We ran DFT-HSE06 on orthorhombic Tm2ZnS4 (#62) (remark: 4f levels left out) and found that its theoretical minimum direct band gap is 3.37 eV. Experimentally, it has a band gap of 3.6 eV (olivine type).